(001)-oriented ZrNbSb surface (space group I4/mmm), t$_{film}$ = 22.3 Å | r²SCAN | work function φ: 3.3 eV
(100)-oriented Pb$_{2}$OF$_{2}$ surface (space group P4$_{2}$/nmc), t$_{film}$ = 8.2 Å | r2SCAN+rVV10 | E$_{surf}$: 0.5 J/m2
full-Heusler HfNi$_{2}$Sn (space group Fm-3m) | HSE06 | N(E) within ~0.2 eV of E$_{F}$: 0.313 states/eV per atom | mean magnitude of the group velocity on the Fermi surface: 5.746 10⁵ m/s
(001)-oriented TiMoAl$_{4}$ surface (space group Imma), t$_{film}$ = 12.1 Å | r²SCAN | N(E) within ~0.2 eV of E$_{F}$: 0.443 states/eV per atom | largest atomic spin magnetic moment: 0.503 μB
ordered Hf$_{0.5}$Zr$_{0.5}$Ir$_{2}$Zn (space group P4/mmm), point defect Sc$_\text{Zr}$, site fraction 1/4 | r²SCAN (remark: doubtful) | N(E) within ~0.4 eV of E$_{F}$: 0.158 states/eV per atom
(001)-oriented MoSn$_{2}$O$_{6}$ surface (space group P4$_{2}$/mnm), t$_{film}$ = 4.9 Å | r²SCAN | magnetic moment per atom: 0.2 μ_B/atom
MoWVReS$_{8}$ (space group Cm) | rVV10 | cell volume per atom: 18 A^3/atom
(11-20)-oriented Mo$_{2}$CrRuN$_{4}$ surface (space group P3m1), t$_{film}$ = 7.0 Å | r²SCAN | N(E) within ~0.2 eV of E$_{F}$: 0.566 states/eV per atom
BaZn$_{2}$Bi$_{2}$ (space group I4/mmm) | MS-B86bl | N(E) within ~0.4 eV of E$_{F}$: 0.283 states/eV per atom
Ni$_{2}$CuTe$_{4}$S$_{2}$ (space group Cm) | LDA | N(E) within ~0.4 eV of E$_{F}$: 0.577 states/eV per atom
Ca4Zn3In (space group I4/mmm) | PET-OMat-S (machine-learned potential) | frequency of the lowest Γ-point optical mode (negative values denote imaginary frequencies): 56.36 cm⁻¹
(010)-oriented MnP-type VS surface, t$_{film}$ = 9.5 Å | HSE06 | work function φ: 4.3 eV
(010)-oriented TaRuSi surface (space group Pnma), t$_{film}$ = 5.8 Å | r2SCAN+SOC | work function φ: 4.7 eV
K2PdS2 (space group Cmc21), neutral Pd interstitial, 30-atom cell, from the pure elements | LDA (remark: doubtful: it includes the strain energy of another functional's geometry) | formation enthalpy: 0.9 eV
La$_{2}$Si$_{2}$O$_{7}$ (space group P4$_{3}$2$_{1}$2) | PBEsol | ε(0): 12
GaAl2P2As (space group I-4m2), Pb substituting for Al, 5.56% Pb | PBEsol | theoretical largest energy gap near the Fermi level: 0.839 eV | theoretical E$_{gap}$ (HOMO-LUMO): 0.000 eV
LiTaO$_{3}$ (space group Cmcm), point defect F$_\text{O}$ (next to 2 Li and 1 Ta), site fraction 1/18 | PBEsol | net μ$_{spin}$ per cell: 1 μB | largest atomic spin magnetic moment: 0.257 μB
In$_{3}$Au$_{6}$BiSb$_{2}$ (space group Cm) | r²SCAN | enthalpy of formation: -0.1 eV per atom
La$_{2}$Pd$_{4}$Al$_{3}$Si (space group P-4m2), point defect Al$_\text{La}^{0}$, 30-atom supercell | GAM | N(E) within ~0.4 eV of E$_{F}$: 0.633 states/eV per atom
Hf3Zr3Co4Si6 (space group Amm2), Au substituting for Co (site 2 of 2), 1 in 12 | r2SCAN-L | N(E) within ~0.4 eV of E$_{F}$: 0.704 states/eV per atom
In$_{5}$NAsP$_{2}$Sb (space group Pm) | PET-OMAD-S (machine-learned potential) | enthalpy of formation: 0.0 eV per atom
(10-10)-oriented MgCuSb surface (space group P6$_{3}$mc), t$_{film}$ = 11.2 Å | HSE06 (remark: doubtful: it includes the strain energy of another functional's geometry) | E$_{surf}$: 0.9 J/m2
CrMnAl$_{2}$ (space group P4mm) | PBEsol | C13: 123.1 GPa | C33: 214.3 GPa | C44: 179.0 GPa | ν$_{H}$: 0.206 | polycrystalline longitudinal elastic wave velocity v$_{l}$: 7.918 km/s | transverse elastic wave velocity in the polycrystal: 4.817 km/s
Ba2V2Ni2AsP3 (space group C2) | PET-OMat-S (machine-learned potential) | incompressibility: 69 GPa
Tl$_{3}$PO$_{4}$ (space group P6$_{3}$), point defect As$_\text{P}$, site fraction 1/4 | HSE06 (remark: doubtful: it includes the strain energy of another functional's geometry) | energy of substitution: 4.1 eV
Sr$_{2}$SbBr (space group I4$_{1}$/amd) | PBEsol (remark: doubtful) | CBM effective mass: 0.37 m0
MnRh3Ga2 (space group P-3m1), (11-20) surface, 4.2 Å film | PBEsol | mean nearest-neighbor separation: 2.550 Å | film thickness (nucleus to nucleus): 2.314 Å | minimum nearest-neighbour distance: 2.544 Å
LaYPdCu (space group F-43m), point defect Li$_\text{Cu}$, site fraction 1/8 | optPBE-vdW (remark: doubtful: it includes the strain energy of another functional's geometry) | energy of substitution: 0.5 eV
SrSiH$_{6}$ (space group R-3m) | PET-OMAD-S (machine-learned potential) | cell volume per atom: 9 A^3/atom
Sc7NiI12 (space group R-3), neutral I-on-Sc antisite (6-fold site), 40-atom cell | PBEsol | net μ$_{spin}$ per cell: 2 μB | largest atomic spin magnetic moment: 0.103 μB
V$_{2}$O$_{5}$ (space group C2/m), freestanding sheet, 1-layer | r2SCAN+D3(BJ) | conduction band minimum below the vacuum level: 6.7 eV; vs expt.: V2O5 (Pmmn): electron affinity = 6.46 eV
TiV$_{5}$Sb$_{2}$ (space group P-4m2), point defect In$_\text{Sb}$, site fraction 1/8 | r²SCAN | energy of substitution: 1.5 eV